Simulation summary

Crystal  Case  Theory  Remark  Energy barrier for migration along [-101] of the pair formed by F on a Rh site and a Rh vacancy [eV]
F diffusion along the coincidence interface of Rh(111) with bcc Ta(110)  matched at 6:5 surface cells, rotated by 19.5°, Ta strained by -0.4% and -2.4%  RPBE  the same calculation in r2SCAN missed its lab check; an idealized interface; metastable, as the host can rebuild around the defect; may depend on the cell's width  1.20